formula; space group; functional; volume per atom [Å³ per atom]
Ca2Ge3O8; C2/m, no. 12; hybrid DFT (HSE06); 11.6
BiSc4Te3; I4/mmm, no. 139; r2SCAN+rVV10; 25.6
orthorhombic LiMgN; -; DFT (r2SCAN); 10.3
TaAu5; P4/mmm; DFT (r2SCAN); 17.5